Simulation summary

PBE0-D3(BJ)//ωB97X-D3(BJ) predicts that the F⁻ + (CF3)2CFC(O)CF2⁺ ion-pair channel of gas-phase C5F10O under electron impact (parent molecule: perfluoro(3-methyl-2-butanone)) (remark: not checked against measurements) has a thermodynamic threshold (T = 0 K) of 10.76 eV.
B2GP-PLYP-D3(BJ)//ωB97X-D3(BJ) predicts that the gas-phase dissociative electron attachment e⁻ + InCl(OiPr) → In(OiPr)⁻ + Cl (remark: not checked against measurements) has a thermodynamic threshold (T = 0 K) of 1.80 eV.
PBE0-D3(BJ)//ωB97X-D3(BJ) predicts that the H⁻ + CHBrI⁺ ion-pair channel of gas-phase CH2BrI under electron impact (remark: not checked against measurements) has a thermodynamic threshold (T = 0 K) of 11.32 eV.
ωB97M-V//ωB97X-D3(BJ) gives the gas-phase dissociative ionization e⁻ + ScCl2(NHMe) → ScCl2 + NHMe⁺ (rearranged) + 2 e⁻ (remark: not checked against measurements; unsure, as CCSD(T) disagrees) a thermodynamic threshold (T = 0 K) of 9.98 eV.
r²SCAN-D4//ωB97X-D3(BJ) predicts that the gas-phase dissociative ionization e⁻ + Ca(allyl)2 → Ca(allyl)⁺ + allyl + 2 e⁻ (remark: not checked against measurements) has a thermodynamic threshold (T = 0 K) of 7.62 eV.
CCSD(T)//ωB97X-D3(BJ) gives the gas-phase dissociative ionization e⁻ + Hf(NMe2)2 → Hf(NMe2)⁺ + NMe2 + 2 e⁻ (remark: not checked against measurements; spin-contaminated) a thermodynamic threshold (T = 0 K) of 9.99 eV.
B2GP-PLYP-D3(BJ)//ωB97X-D3(BJ) predicts that the gas-phase dissociative ionization e⁻ + MoBr2(CO)2 → MoBr(CO)2⁺ + Br + 2 e⁻ (remark: not checked against measurements; a ground state's spin is unsure) has a thermodynamic threshold (T = 0 K) of 11.34 eV.
PBE0-D3(BJ)//ωB97X-D3(BJ) predicts that the gas-phase ion-pair formation e⁻ + CrF2 → CrF⁺ + F⁻ + e⁻ (remark: not checked against measurements) has a thermodynamic threshold (T = 0 K) of 9.91 eV.
B2GP-PLYP-D3(BJ)//ωB97X-D3(BJ) predicts that the gas-phase dissociative ionization e⁻ + SiH2(NHMe2) → SiH2 + HNMe2⁺ + 2 e⁻ (remark: not checked against measurements) has a thermodynamic threshold (T = 0 K) of 9.60 eV.
r²SCAN-D4//ωB97X-D3(BJ) predicts that the gas-phase dissociative ionization e⁻ + TiCl3(StBu) → TiCl3⁺ + StBu + 2 e⁻ (remark: not checked against measurements) has a thermodynamic threshold (T = 0 K) of 11.65 eV.
ωB97M-V//ωB97X-D3(BJ) predicts that the gas-phase dissociative electron attachment e⁻ + CrI → Cr⁻ + I (remark: not checked against measurements; includes a large, rough spin-orbit shift) has a thermodynamic threshold (T = 0 K) of 2.08 eV.
r²SCAN-D4//ωB97X-D3(BJ) gives the OH⁻ + RuO(OH) fragmentation channel in DEA to gaseous RuO(OH)2 (remark: not checked against measurements; a ground state's spin is unsure) a thermodynamic threshold (T = 0 K) of 2.19 eV.
PBE0-D3(BJ)//ωB97X-D3(BJ) predicts that the gas-phase ion-pair formation e⁻ + EtPO3H2 → PO(OH)2⁻ + C2H5⁺ + e⁻ (parent molecule: ethylphosphonic acid) (remark: not checked against measurements) has a thermodynamic threshold (T = 0 K) of 9.68 eV.
PBE0-D3(BJ)//ωB97X-D3(BJ) gives the gas-phase dissociative ionization e⁻ + ZnEt2 → ZnEt⁺ + C2H5 + 2 e⁻ (remark: not checked against measurements) a thermodynamic threshold (T = 0 K) of 9.64 eV.
PBE0-D3(BJ)//ωB97X-D3(BJ) gives the gas-phase dissociative ionization e⁻ + SiF2(NEt2) → SiF2⁺ + NEt2 + 2 e⁻ (remark: not checked against measurements) a thermodynamic threshold (T = 0 K) of 12.69 eV.
B2GP-PLYP-D3(BJ)//ωB97X-D3(BJ) gives the gas-phase dissociative electron attachment e⁻ + GeCl4(py) → GeCl3(py)⁻ (as loosely held pieces) + Cl (py: pyridine) (remark: not checked against measurements) a thermodynamic threshold (T = 0 K) of -0.21 eV.
B2GP-PLYP-D3(BJ)//ωB97X-D3(BJ) predicts that the gas-phase ion-pair formation e⁻ + Zr(OMe)4 → Zr(OMe)3⁺ + OCH3⁻ + e⁻ (remark: not checked against measurements) has a thermodynamic threshold (T = 0 K) of 9.23 eV.
PBE0-D3(BJ)//ωB97X-D3(BJ) predicts that the gas-phase dissociative ionization e⁻ + AlMe(OtBu) → Al(OtBu)⁺ + CH3 + 2 e⁻ (remark: not checked against measurements) has a thermodynamic threshold (T = 0 K) of 9.87 eV.
ωB97M-V//ωB97X-D3(BJ) gives the gas-phase dissociative electron attachment e⁻ + MoCl2(PMe3)2 → MoCl2(PMe3)⁻ + PMe3 (remark: not checked against measurements; a ground state's spin is unsure) a thermodynamic threshold (T = 0 K) of 0.62 eV.
B2GP-PLYP-D3(BJ)//ωB97X-D3(BJ) predicts that the gas-phase dissociative electron attachment e⁻ + CoCp(NH3) → Co(NH3)⁻ (as loosely held pieces) + Cp (remark: not checked against measurements) has a thermodynamic threshold (T = 0 K) of 3.30 eV.
PBE0-D3(BJ)//ωB97X-D3(BJ) gives the gas-phase EI fragmentation pathway HfF4(PH3) + e⁻ → [HfF4]⁺ + PH3 + 2e⁻ (remark: not checked against measurements) a thermodynamic threshold (T = 0 K) of 14.28 eV.
PBE0-D3(BJ)//ωB97X-D3(BJ) gives the gas-phase dissociative electron attachment e⁻ + SnMe(OH) → SnMe⁻ + OH (remark: not checked against measurements) a thermodynamic threshold (T = 0 K) of 2.87 eV.
ωB97M-V//ωB97X-D3(BJ) predicts that the gas-phase dissociative ionization e⁻ + PdMe → Pd + CH3⁺ + 2 e⁻ (remark: not checked against measurements) has a thermodynamic threshold (T = 0 K) of 11.40 eV.
ωB97M-V//ωB97X-D3(BJ) predicts that dissociative electron attachment to gas-phase TaOCl3 yielding Cl⁻ and TaOCl2 (remark: not checked against measurements) has a thermodynamic threshold (T = 0 K) of 1.25 eV.
PBE0-D3(BJ)//ωB97X-D3(BJ) predicts that the gas-phase dissociative electron attachment e⁻ + GeH3I → GeH2I + H⁻ (remark: not checked against measurements) has a thermodynamic threshold (T = 0 K) of 2.71 eV.
PBE0-D3(BJ)//ωB97X-D3(BJ) gives dissociative ionization of gaseous Si(O)HBr by electron impact to give rearranged Si(O)H⁺, neutral Br and 2 outgoing electrons (remark: not checked against measurements) a thermodynamic threshold (T = 0 K) of 10.10 eV.
B2GP-PLYP-D3(BJ)//ωB97X-D3(BJ) predicts that the gas-phase electron-impact dissociative ionization SeOF + e⁻ → F⁺ + SeO + 2e⁻ (remark: not checked against measurements) has a thermodynamic threshold (T = 0 K) of 20.66 eV.
ωB97M-V//ωB97X-D3(BJ) gives dissociative electron ionisation of an isolated SiHFBr2 molecule into SiHFBr⁺, atomic bromine and 2 outgoing electrons (remark: not checked against measurements) a thermodynamic threshold (T = 0 K) of 11.86 eV.
B2GP-PLYP-D3(BJ)//ωB97X-D3(BJ) gives the gas-phase dissociative electron attachment e⁻ + SiF(OMe) → Si(OMe)⁻ + F (remark: not checked against measurements) a thermodynamic threshold (T = 0 K) of 6.07 eV.
ωB97M-V//ωB97X-D3(BJ) gives the gas-phase dissociative ionization e⁻ + SnH3Ph → SnH3⁺ + Ph + 2 e⁻ (remark: not checked against measurements) a thermodynamic threshold (T = 0 K) of 10.87 eV.
ωB97M-V//ωB97X-D3(BJ) gives the gas-phase dissociative electron attachment e⁻ + Ta(CH2Ph)Cl4 → TaCl4⁻ + CH2Ph (remark: not checked against measurements; a ground state's spin is unsure) a thermodynamic threshold (T = 0 K) of 0.06 eV.
B2GP-PLYP-D3(BJ)//ωB97X-D3(BJ) gives the gas-phase ion-pair formation e⁻ + MoOS → MoO⁺ + S⁻ + e⁻ (remark: not checked against measurements; a ground state's spin is unsure) a thermodynamic threshold (T = 0 K) of 10.39 eV.